At the VASP (PBEsol with hybrid band edges) level, a 4H-SiC crystal grown in hydrogen (10^−1 bar, 1550 °C, anion share 1) with Al incorporated at 10^18.85 cm⁻³ (remark: hydrogen from H2 or its compound with the anion, whichever gives it the lower chemical potential) shows a log10 of the hole concentration in cm⁻³ of 16.51, a log₁₀(compensating charge density/cm⁻³) of 15.17 and a supersaturation Δμ of -0.320 eV.